Task: estimate the r²SCAN result for InNi4 [Immm].
Answer: density of states within about 0.2 eV of the Fermi energy 0.815 states/eV per atom, near-E_F spin polarization -52.31 % and maximum local spin moment 0.696 μB

Q: What does r²SCAN give for AgAuMo16 [C2/m, No. 12] (+1.6% axial strain in the [100] direction)?
A: The lattice parameter a is 10.18 Å, the b-axis length is 9.417 Å, the c-axis length is 6.323 Å, the density ρ is 10.64 g cm⁻³, the mean NN distance is 2.667 Å and the minimum first-shell distance around Ag is 2.822 Å.

Q: What does HSE06+D3(BJ) give for C4H8N12Se6 [P2_1/c, No. 14] (remark: doubtful: the gap is so narrow that the bands may be inverted)?
A: The hole conductivity effective mass (directional harmonic mean) is 0.832 m_e.

Q: What does MACE-MPA-0 (machine-learned potential) give for ordered Zr3Ga0.5Al0.5 [P-6m2, No. 187]?
A: The elastic stiffness coefficient c44 is 50.00 GPa, the Poisson's ratio (Voigt–Reuss–Hill average) is 0.362, the polycrystalline P-wave velocity is 4.859 km/s, the speed of sound (shear waves, polycrystal) is 2.260 km/s and the Θ_D (elastic) is 275.6 K.